DFT results

Compound; Case; Theory; Remark; Result
non-crystalline Ga2O3; "Ga atom (bonded to 4 O; 3.89 Å from the defect) at an O vacancy holding one H (charge +1; as H on metal; the missing O was bonded to 3 Ga; nearest metals Ga at 1.9 Å, Ga at 2.2 Å, Ga at 2.3 Å, Ga at 3.3 Å and Ga at 3.7 Å)"; DFT (r2SCAN); "not checked against measurements; a learned potential made the glass; without the cell's charged background, about 0.2 eV higher per unit of positive charge; with the core hole its sign may differ"; "initial-state Ga 1s binding-energy shift (relative to its element's mean in the defect-free film) -0.04 eV; initial-state Ga 1s binding-energy shift (relative to the same atom without the defect) 0.06 eV"
tetragonal polymorph of Hf0.5Zr0.5O2 (P42/nmc) with 3.12% of its cation sites taken by Sc and 3.12% by Ta; stress-free, Hf15Zr15ScTaO64 SQS supercell, one configuration; r2SCAN+rVV10; -; "effective coordination number of Ta 4.6; mean bond length of Ta 1.952 Å; effective coordination number of O 3.3; mean bond length of O 2.139 Å"
the reaction Mo(NH3)F3* → Mo(NH2)F3* + H* on Mo/N-terminated β-Mo2N(001); -; r2SCAN+rVV10//rev-vdW-DF2; "the same calculation in rev-vdW-DF2 missed its lab check; may include the slab's own magnetism"; activation barrier from the adsorbed reactant 0.50 eV
Al(iPr-amd)(C2H5)2 adsorbed on Al/Co-terminated CoAl(110); iPr-amd: N,N'-diisopropylacetamidinate; rev-vdW-DF2; some starts fell apart, so it may be short-lived; "zero-point energy change on adsorption -0.04 eV; net Bader charge on the adsorbate -0.24 e; work function change on adsorption (one adsorbate per 1.6 nm²) -0.93 eV; highest harmonic wavenumber of the adsorbate 3105 cm-1"
conversion of surface-bound cyclo[CH(O)CHCHCHCH] to cyclo[CCHCH(O)CHCH] by O adatoms, with OH* as co-product, on W(110); -; rev-vdW-DF2; not checked against measurements; reaction energy (each species adsorbed separately) 1.10 eV
H-passivated Si(100)-2×1 with each dimer atom bonded to one H; reaction Si-H* + SiMe3(NMe2) → Si-SiMe3* + HNMe2 (SiMe3(NMe2) = (dimethylamino)trimethylsilane), supercell area 1.18 nm², p_gas = 10 Pa; transition-state theory on rev-vdW-DF2//r2SCAN+rVV10; this method missed its lab check on sticking probabilities; "log10 of the net rate per site in s⁻¹, ignoring competing reactions (150 °C) -12.7; log10 of the net rate per site in s⁻¹, ignoring competing reactions (250 °C) -10.6; log10 of the net rate per site in s⁻¹, ignoring competing reactions (350 °C) -9.2; log10 of the net rate per site in s⁻¹, ignoring competing reactions (450 °C) -8.2"
monoclinic HfO2(001) sandwiched between TaN(001) electrodes; "Hf atom (bonded to 4 O at 2.04 to 2.27 Å and 1 N at 2.27 Å; 2.4 Å into the monoclinic HfO2(001) from the electrode's outer plane) in a stack"; DFT (r2SCAN); "one small model of the interface; the stack has a lower, rebuilt form"; "Bader charge of Hf (ground state) 2.46 e; gain of electrons on the atom with a core hole (in the bands within about 1 eV of the Fermi level) 0.51"
gaseous Zn(NEt2); name: (diethylamido)zinc; CCSD(T)//ωB97X-D3(BJ); not checked against measurements; "vertical ionization energy 7.42 eV; vertical electron affinity 1.07 eV; adiabatic electron affinity 1.34 eV; anion vertical detachment energy 1.71 eV"
amorphous InGaZnO4 of low density (5.53 g/cm³); "O atom (bonded to 1 In, 2 Ga and 1 Zn; 3.69 Å from the defect) at an O vacancy holding one H (charge +1; as H on metal; the missing O was bonded to 1 In and 2 Ga; nearest metals Ga at 1.7 Å, In at 2.2 Å, Ga at 2.5 Å, Zn at 3.0 Å and Ga at 3.5 Å)"; HSE06 on r2SCAN geometries; "such values missed their lab check; a learned potential made the glass"; quadrupole coupling C_Q of ¹⁷O 2.48 MHz
one Ca atom on free-standing graphene with a divacancy whose 4 rim atoms are replaced by O; -; rev-vdW-DF2 on r2SCAN+rVV10 geometries; the same calculation in r2SCAN+rVV10 missed its lab check; "binding energy (at its deepest site, against the free atom, positive if bound) 2.60 eV; energy relative to the free atom (at the transition state for passing through) -0.94 eV; energy relative to an adatom on the pristine sheet (at its deepest site) -1.68 eV; energy relative to an adatom on the pristine sheet (at the transition state for passing through) -0.03 eV"
P adsorbed on Ni/Si-terminated NiSi(010); axes b < a < c, 1.7 P atoms/nm², most stable site; BEEF-vdW on rescaled rev-vdW-DF2 geometries; the same calculation in rev-vdW-DF2 missed its lab check on pure metals; adsorption energy (P taken from gaseous PH3 minus 3/2 H2, negative if exothermic) -1.35 eV
interstitial H near the HfO2/Si(001) interface; 7.9 Å into the Si from interface 2, the lower (001) face of Si against HfO2, bonded to 2 Si at charge +1, bonded to 1 Si at charge -1; hybrid DFT (HSE06); "one site in one model; its depth differs with its charge; this method missed its lab check"; effective correlation energy U (charge 0) -0.19 eV
an isolated pair of neutral Zr and Rh atoms; lowest electronic state found, relative to the separate atoms; scalar-relativistic CCSD(T); not checked against measurements; "interaction energy (0.45 Å apart) 3615.6 eV; interaction energy (0.5 Å apart) 2611.8 eV; interaction energy (0.6 Å apart) 1477.2 eV; interaction energy (0.7 Å apart) 881.9 eV; interaction energy (0.8 Å apart) 524.8 eV; interaction energy (0.9 Å apart) 308.0 eV"
bare Ru(0001); "reaction [C6H15O3Si]* + Ru(tmm)(CO)3 → [C6H15O3Si]Ru(tmm)(CO)2* + CO (Ru(tmm)(CO)3 = tricarbonyl(trimethylenemethane)ruthenium) at a full inhibitor layer of trimethoxy(propyl)silane (bound by Si(nPr)(OMe)3 → SiC6H15O3* + ½ H2; 1.9 per nm²), 1.57 nm² cell"; rev-vdW-DF2//r2SCAN+rVV10; not checked against measurements; reaction energy (from the separated reactants to the adsorbed products) 1.08 eV
gaseous ZnH⁻; singlet, anion of: zinc monohydride; ωB97X-D3(BJ); -; Zn-H distance 1.794 Å
aqueous cleavage of the Si-O bond of Si((CH2)3NH2)(OH)2-OSiH3 (a cluster model of a low-k film or a silane's monolayer) by HF with H3O⁺; with 3 extra water molecules treated explicitly, 1 mol L⁻¹ preassembled etchant, via an associative pathway; PBE0-D3(BJ)/SMD//B3LYP-D4; this method missed its lab check; "Gibbs energy of the reactant complex relative to the separated reactants (25 °C) -41.4 kJ/mol; Gibbs energy of the first transition state relative to the separated reactants (Si-F forms, 25 °C) 6.5 kJ/mol; Gibbs energy of the first intermediate relative to the separated reactants (adduct, 25 °C) -2.3 kJ/mol; Gibbs energy of the second intermediate relative to the separated reactants (adduct, 25 °C) -13.6 kJ/mol; Gibbs energy of the third transition state relative to the separated reactants (Si-O breaks, 25 °C) -7.9 kJ/mol; Gibbs energy of the product complex relative to the separated reactants (25 °C) -47.1 kJ/mol"